Computed values

monoclinic V4FeNiO12 [C2]; r²SCAN+U and HSE06; highest polar longitudinal frequency: 1027 cm-1